Compound & Symmetry & Theory & Volume per atom [Å³/atom] \\
\hline
monoclinic Ni4Au3In3 & No. 10 & HISS & 16.5 \\